Q: What does PBEsol on rescaled r2SCAN geometries give for one Cl atom captured by the Al monovacancy in tetragonal titanium monoaluminide (TiAl) (space group P4/mmm) (remark: not checked against measurements; run without spin, though r2SCAN would give the crystal moments)?
A: The log10 of the vacancy concentration per host atom required to trap 50% of the Cl at 100 °C is -45.0, the log10 of the vacancy concentration per host atom required to trap 50% of the Cl at 400 °C is -25.3 and the log10 of the vacancy concentration per host atom required to trap 50% of the Cl at 800 °C is -16.2.